Within r2SCAN + harmonic transition-state theory, three-coordinated Ge defect (2 × Ge, 1 × O neighbors) near the interface of Ge(001) with GeO2 (0.9 Å into the Ge from interface 1, total charge 0, reaction: among the atoms of Ge-H + HCl, a step that breaks Ge-H and O-H and forms Ge-Cl and H-H) (remark: one path at one site in one model; a more direct path may be much lower; the products have a lower arrangement; only H's modes are counted; no tunnelling; not checked against measurements) is found to have a H/D KIE for the reverse step at 125 °C of 1.7 and a H/D KIE for the reverse step at 400 °C of 1.7.
Within r2SCAN + harmonic transition-state theory, a regular N site near the Si4O5N2/Si(001) interface (0.6 Å into the Si from interface 1, total charge +1, reaction: H in a bond of the channel → H on the interface's N) (remark: one path at one site in one model; the products have a lower arrangement; only H's modes are counted; no tunnelling; not checked against measurements) is found to have a H/D KIE for the reverse step at 125 °C of 5.1 and a H/D KIE for the reverse step at 400 °C of 2.7.
HfO2/Ge(001) interface with a nearby oxygen vacancy (1.2 Å into the amorphous HfO2 from interface 1, the upper (001) face of Ge against HfO2, total charge +1, reaction: H in the O vacancy → the vacancy + H on a nearby anion) was studied in r2SCAN + harmonic transition-state theory (remark: one path at one site in one model; the products have a lower arrangement; only H's modes are counted; no tunnelling; not checked against measurements), where its H/D KIE for the reverse step at 125 °C equals 4.1 and its H/D KIE for the reverse step at 400 °C equals 2.4.
a regular O atom near the interface of amorphous SiO2 on rutile SnO2(101) (3.7 Å into the amorphous SiO2 from interface 1, total charge +1, reaction: O-H → H on another O, sought towards the channel's middle) was studied in r2SCAN + harmonic transition-state theory (remark: one path at one site in one model; a higher saddle may be missing; only H's modes are counted; no tunnelling; not checked against measurements), where its H/D KIE for the reverse step at 125 °C equals 1.3 and its H/D KIE for the reverse step at 400 °C equals 1.3.
a near-interfacial Si DB (back bonds to 2 O and 1 Si) in the SiO2/Si0.75Ge0.25(110) structure with Si0.75Ge0.25 constrained in-plane to the Si lattice (1.4 Å into the amorphous SiO2 from interface 1, total charge 0, reaction: Si• + NH3 → Si-NH2 + H) was studied in r2SCAN + harmonic transition-state theory (remark: one path at one site in one model; the bonds that change differ from those named; the released atom ends up bonded, not free; only one step of a longer route, starting from an intermediate; only H's modes are counted; no tunnelling; not checked against measurements), where its H/D KIE for the reverse step at 125 °C equals 1.8 and its H/D KIE for the reverse step at 400 °C equals 1.6.
a regular O atom near the interface of Al2O3 on cation-terminated In0.5Ga0.5As(001) (0.5 Å into the amorphous Al2O3 from interface 1, the upper cation-terminated (001) face of In0.5Ga0.5As against Al2O3, total charge +1, reaction: H in a bond of the channel → H on the interface's O) was studied in r2SCAN + harmonic transition-state theory (remark: one path at one site in one model; the bonds that change differ from those named; the products have a lower arrangement; only H's modes are counted; no tunnelling; not checked against measurements), where its H/D KIE for the reverse step at 125 °C equals 4.4 and its H/D KIE for the reverse step at 400 °C equals 2.4.
a V_O defect in the vicinity of the interface between HfO2/SiO2 and Si0.5Ge0.5(001) coherently strained to Si (0.3 Å into the Si0.5Ge0.5 from interface 1, the upper (001) face of Si0.5Ge0.5 against SiO2, total charge 0, reaction: Si-Si + HF → Si-F + H-Si) was studied in r2SCAN + harmonic transition-state theory (remark: one path at one site in one model; an end point may not be fully relaxed; more than one step, with one saddle converged; only H's modes are counted; no tunnelling; not checked against measurements), where its H/D KIE for the reverse step at 125 °C equals 2.0 and its H/D KIE for the reverse step at 400 °C equals 1.6.
Within r2SCAN + harmonic transition-state theory, a C dangling bond (backed by three Si) near the interface of SiO2 on the polar faces of 4H-SiC (0.8 Å into the 4H-SiC from interface 2, the C face, (000-1), of 4H-SiC against SiO2, total charge 0, reaction: C-H → bare C + H in a nearby bond) (remark: one path at one site in one model; only H's modes are counted; no tunnelling; the same calculation in HSE06 missed its lab check) is found to have a H/D KIE for the reverse step at 125 °C of 3.2.